DFT results

OH-covered monoclinic HfO2(-111) (2.3 terminal OH nm⁻², 2.3 bridging OH nm⁻²), band of the skeletal bend at C bonded to three C and Ru (2 modes per cell) at the reacting site after the step O-H* + Ru(EtCp)(dmpd) → O-Ru(EtCp)* + Hdmpd (dmpd = 2,4-dimethylpentadienyl), computational cell 1.3 nm² in area; rev-vdW-DF2 (remark: such values missed their lab check in r2SCAN+rVV10; the product may have lower forms); intensity-weighted harmonic frequency ΣI_iω_i/ΣI_i: 603 1/cm
amorphous 2:1:1 indium-gallium-zinc oxide, nearest metal to an H on metal at an O vacancy holding one H (charge -1; with two electrons trapped on metals); LAK on r²SCAN geometries (remark: such values missed their lab check; a learned potential made the glass; most sites may ionize in a larger cell; some sites aren't minima in HSE06; some sites include a lasting rearrangement of the glass; most sites are probably less stable than at charge +1); absolute ⁷¹Ga C_Q (mean of 10 sites where that metal is Ga): 20.6 MHz; lower end of the range of unsigned ⁷¹Ga quadrupole couplings C_Q at 10 such gallium sites: 13.5 MHz; maximum absolute ⁷¹Ga quadrupolar coupling constant C_Q among 10 sites where that atom is Ga: 27.9 MHz; 1σ dispersion of the absolute quadrupole coupling constant C_Q of gallium-71 over 10 sites occupied by gallium: 5.4 MHz